Within r2SCAN on r2SCAN+rVV10 geometries, 2H-MoS2 (P63/mmc) with 12.5% of the Mo atoms replaced by Nb (2.3×10²¹ cm⁻³) (bulk layered material, ordered neutral dopants, lattice constants fixed at pristine r2SCAN+rVV10 values, SOC neglected) (remark: not checked against measurements) is found to have a number of free holes per dopant atom of 1. Within TASK on r2SCAN+rVV10 geometries, 2H-MoS2:V (P63/mmc, [V] = 7.7×10²⁰ cm⁻³, 4.17% of Mo sites) (bulk layered material, ordered neutral dopants, lattice constants fixed at pristine r2SCAN+rVV10 values, SOC neglected) (remark: not checked against measurements) is found to have a number of free holes per dopant atom of 1. heavily doped GaAs (F-43m) with 3.12% substitution of As by Ge ([Ge] = 6.9×10²⁰ cm⁻³) (periodic dopants in charge state q = 0, undoped lattice parameters from r2SCAN, w/o SOC) was studied in HSE06 on r2SCAN geometries (remark: not checked against measurements), where its number of free holes per dopant atom equals 1 and its theoretical undoped host band gap equals 1.304 eV. Within TASK on r2SCAN geometries, silicon (space group Fd-3m) substitutionally doped with boron to 7.7×10²⁰ atoms/cm³ (1.56 atomic percent) (periodic dopants in charge state q = 0, undoped lattice parameters from r2SCAN, w/o SOC) (remark: not checked against measurements) is found to have a number of free holes per dopant atom of 1.